Formula; Case; Theory; Remark; Result
In2O3 in the amorphous phase; "In atom (with a share of the trapped electrons; neighbours O at 2.07, 2.19 and 2.27 Å; nearest metal In at 3.05 Å; 4.07 Å from the defect) at interstitial H (charge -1; as a hydroxyl; nearest metals In at 2.6 Å, In at 2.7 Å, In at 2.8 Å, In at 2.8 Å and In at 2.9 Å)"; r2SCAN; "such values missed their lab check, which had only other elements; a learned potential made the glass; metals trap two of the electrons, and in HSE06 such forms are almost never as stable as charge +1; includes a lasting rearrangement of the glass"; "C_Q (e²qQ/h) of ¹¹⁵In -334 MHz; asymmetry parameter of the nuclear quadrupole interaction 0.55"
amorphous oxide of In and Zn in the atomic ratio 2:1; "In atom (bonded to 5 O; 3.21 Å from the defect) at an O vacancy holding two H (charge +2; as one H on metal and a hydroxyl; the missing O was bonded to 3 In and 1 Zn; nearest metals In at 2.1 Å, In at 2.1 Å, In at 2.6 Å, Zn at 2.9 Å and In at 3.2 Å)"; r2SCAN; "such values missed their lab check, which had only other elements; a learned potential made the glass"; "C_Q (e²qQ/h) of ¹¹⁵In 224 MHz; asymmetry parameter of the nuclear quadrupole interaction 0.59"
In-Ga-Zn oxide (amorphous, 3:2:1 metal atomic ratio); "In atom (bonded to 5 O; 3.33 Å from the defect) at interstitial H (charge -1; as H on metal; nearest metals Ga at 1.7 Å, Ga at 1.9 Å, Ga at 2.8 Å, Ga at 2.9 Å and In at 3.3 Å)"; HSE06 on r2SCAN geometries; "such values missed their lab check, which had only other elements; a learned potential made the glass; usually not the lowest form at this charge"; C_Q (e²qQ/h) of ¹¹⁵In 237 MHz
amorphous In-Ga oxide (In:Ga = 2:1); "In atom (bonded to 5 O and 1 H; to 5 O without the defect; 1.88 Å from the defect) at an O vacancy holding two H (charge 0; as two H on metals; the missing O was bonded to 1 In and 2 Ga; nearest metals Ga at 2.0 Å, Ga at 2.1 Å, In at 2.4 Å, In at 2.9 Å and Ga at 3.6 Å)"; HSE06 on r2SCAN geometries; "such values missed their lab check, which had only other elements; a learned potential made the glass; the sign means little, as η is near 1"; C_Q (e²qQ/h) of ¹¹⁵In 206 MHz
amorphous oxide of In and Zn in the atomic ratio 5:1; "In atom (bonded to 6 O; 3.06 Å from the defect) at interstitial H (charge -1; as H on metal; nearest metals In at 1.9 Å, In at 2.0 Å, In at 2.9 Å, In at 3.1 Å and In at 3.3 Å)"; r2SCAN; "such values missed their lab check, which had only other elements; a learned potential made the glass; usually not the lowest form at this charge; includes a lasting rearrangement of the glass"; "C_Q (e²qQ/h) of ¹¹⁵In 147 MHz; asymmetry parameter of the nuclear quadrupole interaction 0.29"